Simulation summary

compound & symmetry & functional & result \\
\hline
ZnNb2Se4 & C2/m & r2SCAN & ε″ (interband, 0.5 eV) 15; ε″ (interband, 0.75 eV) 8.8; ε″ (interband, 1 eV) 5.5; ε″ (interband, 1.25 eV) 6.7; ε″ (interband, 1.5 eV) 7.3; ε″ (interband, 2 eV) 5.5 \\
Y$_2$AgAu$_6$ intermetallic & C2/m & r2SCAN & ε″ (interband, 0.5 eV) 58; ε″ (interband, 0.75 eV) 41; ε″ (interband, 1 eV) 31; ε″ (interband, 1.25 eV) 25; ε″ (interband, 1.5 eV) 18; ε″ (interband, 2 eV) 13 \\
ZrCu3Zn & P21/m & r2SCAN & ε″ (interband, 0.5 eV) 95; ε″ (interband, 0.75 eV) 58; ε″ (interband, 1 eV) 40; ε″ (interband, 1.25 eV) 37; ε″ (interband, 1.5 eV) 27; ε″ (interband, 2 eV) 18 \\
Y$_2$AlSi$_2$ (yttrium aluminum silicide) & P4/mbm & r2SCAN & ε″ (interband, 3 eV) 22; ε″ (interband, 5 eV) 8.7 \\
BiSc2TeO8 & Cmmm & r2SCAN & ε″ (interband, 0.5 eV) 0.00; ε″ (interband, 0.75 eV) 0.00; ε″ (interband, 1 eV) 0.00; ε″ (interband, 1.25 eV) 0.00; ε″ (interband, 1.5 eV) 0.08; ε″ (interband, 2 eV) 0.59 \\
La$_3$Pd$_7$Si$_4$ (lanthanum palladium silicide) & C2/m & r2SCAN & ε″ (interband, 0.5 eV) 69; ε″ (interband, 0.75 eV) 44; ε″ (interband, 1 eV) 30; ε″ (interband, 1.25 eV) 24; ε″ (interband, 1.5 eV) 21; ε″ (interband, 2 eV) 17 \\
Rh$_5$Si$_2$B & Pbam & r2SCAN & ε″ (interband, 3 eV) 12; ε″ (interband, 5 eV) 7.4 \\
Tl$_3$SbO$_7$ & Cmcm & r2SCAN & ε″ (interband, 3 eV) 2.6; ε″ (interband, 5 eV) 3.2 \\
Zr$_2$Rh$_4$Pt$_2$B (zirconium rhodium platinum boride) & I4/mmm & r2SCAN & ε″ (interband, 3 eV) 28; ε″ (interband, 5 eV) 10 \\
GdNi$_4$B (gadolinium nickel boride) & P6/mmm & r2SCAN & ε″ (interband, 0.5 eV) 73; ε″ (interband, 0.75 eV) 58; ε″ (interband, 1 eV) 45; ε″ (interband, 1.25 eV) 33; ε″ (interband, 1.5 eV) 30; ε″ (interband, 2 eV) 25 \\
Pd$_2$Pt$_9$Sb (palladium platinum antimonide) & P4/mmm & r2SCAN & ε″ (interband, 0.5 eV) 142; ε″ (interband, 0.75 eV) 101; ε″ (interband, 1 eV) 71; ε″ (interband, 1.25 eV) 52; ε″ (interband, 1.5 eV) 35; ε″ (interband, 2 eV) 22 \\
TiTa$_2$Ru intermetallic & I4/mmm & r2SCAN & ε″ (interband, 3 eV) 19; ε″ (interband, 5 eV) 16 \\
Sr$_4$Pd$_2$Ga$_3$ intermetallic & C2/m & r2SCAN & ε″ (interband, 3 eV) 5.2; ε″ (interband, 5 eV) 3.9 \\
Pt$_3$Zn$_8$ intermetallic & C2/m & r2SCAN & ε″ (interband, 0.5 eV) 62; ε″ (interband, 0.75 eV) 48; ε″ (interband, 1 eV) 40; ε″ (interband, 1.25 eV) 29; ε″ (interband, 1.5 eV) 17; ε″ (interband, 2 eV) 14 \\
LaRu & P63/mmc & r2SCAN & ε″ (interband, 3 eV) 18; ε″ (interband, 5 eV) 9.0 \\
Ca$_2$CuZn$_3$ intermetallic & Fmmm & r2SCAN & ε″ (interband, 0.5 eV) 50; ε″ (interband, 0.75 eV) 15; ε″ (interband, 1 eV) 13; ε″ (interband, 1.25 eV) 20; ε″ (interband, 1.5 eV) 18; ε″ (interband, 2 eV) 5.6 \\
FeNi$_6$Cu intermetallic & P4/mmm & r2SCAN & ε″ (interband, 3 eV) 11; ε″ (interband, 5 eV) 5.1 \\
Hf3Zr2Pt2 & C2/m & r2SCAN & ε″ (interband, 3 eV) 14; ε″ (interband, 5 eV) 11 \\
Zr$_3$PdPt$_2$Zn$_3$ intermetallic & P$\bar{6}$2m & r2SCAN & ε″ (interband, 0.5 eV) 106; ε″ (interband, 0.75 eV) 44; ε″ (interband, 1 eV) 21; ε″ (interband, 1.25 eV) 19; ε″ (interband, 1.5 eV) 18; ε″ (interband, 2 eV) 25 \\
CaZr$_2$Pd$_9$ intermetallic & P4/mmm & r2SCAN & ε″ (interband, 3 eV) 15; ε″ (interband, 5 eV) 8.0 \\
Pd$_3$Au$_2$Ga intermetallic & Cmmm & r2SCAN & ε″ (interband, 3 eV) 9.1; ε″ (interband, 5 eV) 5.8 \\
NbV$_2$Al$_4$ intermetallic & I4/mmm & r2SCAN & ε″ (interband, 3 eV) 17; ε″ (interband, 5 eV) 12 \\
SmOs$_4$B$_4$ (samarium osmium boride) & P4$_2$/n & r2SCAN & ε″ (interband, 0.5 eV) 17; ε″ (interband, 0.75 eV) 16; ε″ (interband, 1 eV) 16; ε″ (interband, 1.25 eV) 22; ε″ (interband, 1.5 eV) 20; ε″ (interband, 2 eV) 18 \\
V$_{12}$CoSi$_3$ (vanadium cobalt silicide) & Pmmm & r2SCAN & ε″ (interband, 0.5 eV) 115; ε″ (interband, 0.75 eV) 73; ε″ (interband, 1 eV) 58; ε″ (interband, 1.25 eV) 48; ε″ (interband, 1.5 eV) 50; ε″ (interband, 2 eV) 31 \\